Computed values

Within HSE06 hybrid DFT, interstitial O near the interface of amorphous ZrO2 on amorphous Al2O3 (4.4 Å into the amorphous ZrO2 from interface 2, bonded to 2 O + 1 Zr at charge +2, bonded to 3 Zr at charge -2) (remark: one site in one model; this method missed its lab check) is found to have a defect level (+1/0) above EV of a-ZrO2 of 1.36 eV, a separation between the amorphous ZrO2 conduction-band edge and the +1/0 trap level, EC − Et of 3.70 eV, a defect level (+1/0) above EV of a-Al2O3 of 0.98 eV and a separation between the amorphous Al2O3 conduction-band edge and the +1/0 trap level, EC − Et of 4.46 eV. The etch step *Zr + *OH + HF(g) + NH3(g) → *Zr-F + H2O(g) + NH3(g) (HF turning OH into H2O, with NH3 as the proton's relay) on hydroxylated monoclinic ZrO2(-111) with terminal OH at 2.3, bridging OH at 2.3 and H2O at 2.3 per nm² (simulation cell of 1.33 nm²) was studied in r²SCAN+rVV10 (remark: not checked against measurements; a higher saddle may lie on the way; the saddle covers only a later part of the step), where its E_act (measured from the beginning of the reaction pathway) equals 0.08 eV and its energy of the transition state with respect to the infinitely separated reactants equals -2.14 eV. Sb_Ga in CuAu-I ordered As2GaIn (space group P-4m2) (ordered alloy, lowest-energy configuration for each charge state) was studied in r2SCAN meta-GGA (remark: not checked against measurements), where its lowest of the three principal elastic dipole components, charge +2, Fermi level pinned to the VBM (positive = lattice dilation) equals 4.3 eV, its middle of the three eigenvalues of the elastic dipole P, charge state q = +2, Fermi level pinned at the VBM, P > 0 for expansion equals 9.3 eV and its largest elastic dipole eigenvalue at charge +2, Fermi energy at the valence-band maximum (positive if the lattice expands) equals 9.3 eV. Within PBEsol on rescaled r²SCAN geometries, the Cu-Cu pair (Cu on Ru's site) in Ru (space group P63/mmc) (supercell with 96 lattice sites) (remark: not checked against measurements; only an order of magnitude, with no vibrational entropy) is found to have an equilibrium log₁₀[c_pair/(c1 c2)] in dilute solution at 100 °C (c1 and c2 for unpaired atoms, all concentrations per host atom) of 3.8 and an equilibrium log₁₀[c_pair/(c1 c2)] in dilute solution at 400 °C (c1 and c2 for unpaired atoms, all concentrations per host atom) of 2.4. a shorted wurtzite-Al0.67Sc0.33N (0001) capacitor with Mo(110) as the lower and Al(111) as the upper electrode (8 cation planes thick, ordered alloy with zigzag chains of the rarer cation, bcc Mo and fcc Al strained to fit the film, abrupt single-domain model, at the top electrode) was studied in TASK on r²SCAN+rVV10 geometries (remark: the same calculation in r2SCAN+rVV10 missed its lab check; an electrode reconstructed; includes any change in the interface's bonding), where its ΔφBn on switching P from pointing toward the electrode to pointing away from it equals -0.16 eV. La on Al's site next to Zr on Al's site in alpha-Al2O3 (space group R-3c) (charge -1, spin 1, about C1 symmetry, nucleus: Al with 6 O at 1.85 to 2.01 Å, 3.47 Å from the atom with the most spin) was studied in r²SCAN on HSE06 geometries, where its ²⁷Al quadrupolar coupling constant equals -5.71 MHz and its net unpaired spin inside the atomic Voronoi polyhedron equals 0.003 electrons. Within r²SCAN+rVV10, monoclinic (P21/c) Hf0.5Zr0.5O2 with Mg on 3.12% of the cation sites and Ta on 6.25% of the cation sites (stress-free, one quasi-random Zr15Hf14Ta2MgO64 cell) is found to have an effective coordination number of magnesium of 6.3, a mean bond distance of Mg to its bonded neighbours of 2.159 Å, an effective coordination number of oxygen of 3.4 and a mean bond distance of O to its bonded neighbours of 2.126 Å. Within LAK on r²SCAN geometries, a Zn atom (bonded to 4 O; 3.45 Å from the defect) at an O vacancy holding one H (charge +1; as H on metal; the missing O was bonded to 1 In and 2 Zn; nearest metals Zn at 1.7 Å, Zn at 1.9 Å, In at 2.2 Å, Zn at 3.3 Å and Zn at 3.5 Å) in amorphous In-Zn oxide (In:Zn = 1:1) (remark: such values missed their lab check; a learned potential made the glass) is found to have a C_Q(⁶⁷Zn) of 26.4 MHz.